| Formula | System | Method | Remark | Elastic constant C11 [GPa] | Elastic constant C22 [GPa] | Elastic constant C33 [GPa] | Elastic constant C23 [GPa] | Elastic constant C13 [GPa] | Elastic constant C12 [GPa] |
|---|---|---|---|---|---|---|---|---|---|
| Y,Ta-codoped polar orthorhombic HfO$_2$ (Pca2₁) with 6.25% Y and 6.25% Ta on the cation sites | (001) layer strained biaxially by 0%, random alloy modelled by a single Hf$_{28}$Y$_2$Ta$_2$O$_{64}$ SQS, no domain walls, long axis as 1 and polarization direction as 3, fluorite taken as the nonpolar reference | LDA | not checked against measurements | 419 | 411 | 393 | 139 | 134 | 170 |